DFT results

* trimethylgallium (TMGa) on clean Nb(110), adsorbed as the whole molecule, 0.81 per square nanometre: vdW-DF2 (remark: at best metastable, as a reacted form is lower in r2SCAN+rVV10) minimum Ga-Nb distance between adsorbate Ga and surface Nb 2.84 angstrom